Computed values

transition-state theory on rev-vdW-DF2//r2SCAN+rVV10 gives H2O adsorbed on a full inhibitor layer of benzotriazole (bound by benzotriazole + OH* → C6H4N3* + H2O; 4.2 per nm²) on amorphous HfO2 with 6.7 OH per nm² (1.19 nm² cell) (remark: r2SCAN+rVV10 missed its lab check on layers' densities and losses; one patch of a glass that a learned potential made) a Arrhenius activation energy of molecular desorption (250 °C) of 0.82 eV, a log10 of the rate constant of molecular desorption in s⁻¹ (150 °C) of 6.8, a log10 of the rate constant of molecular desorption in s⁻¹ (250 °C) of 8.7, a log10 of the rate constant of molecular desorption in s⁻¹ (350 °C) of 9.9 and a log10 of the rate constant of molecular desorption in s⁻¹ (450 °C) of 10.8.